Ti2S3Te in P3m1, at 6 GPa by HSE06+D3(BJ) → density of states within about 0.2 eV of the Fermi level 0.232 states/eV per atom
In5AuLa in P4/mmm, #123 by rev-vdW-DF2 → density of states within about 0.2 eV of the Fermi level 0.447 states/eV per atom
SiMnSe4 in C2/m, #12, (100) biaxial strain, ε = -0.5% by r²SCAN+rVV10 → density of states within about 0.2 eV of the Fermi level 0.122 states/eV per atom, spin polarisation near the Fermi level 18.90 %, largest spin moment on one atom 3.232 μB, energy relative to the unstrained cell 0.423 meV/atom, mean in-plane stress, positive in tension -0.712 GPa
GaNiMg2O6 in R3, #146, (0001) biaxial strain, ε = -1% by r²SCAN → density of states within about 0.2 eV of the Fermi level 0.516 states/eV per atom, spin polarisation near the Fermi level -96.62 %, largest spin moment on one atom 0.169 μB, energy relative to the unstrained cell 2.315 meV/atom, mean in-plane stress, positive in tension -3.369 GPa